Calculated properties

β-silicon nitride (space group P6_3/m, hexagonal), As_N, N site (Wyckoff 6h), charge state -2, off-centre As, phonon scattering by free carriers excluded, 1×10²⁰ defects cm⁻³, averaged over directions | PBEsol (partly with r²SCAN force constants) + T-matrix and Boltzmann transport (remark: the same calculation in r2SCAN missed its lab check on dopants that give free carriers; the defect's scattering is probably a little low; may not be converged in the phonon mesh; this method makes the pure crystal's conductivity far too high) | Δ(1/κ) at 300 K: 13 m K/kW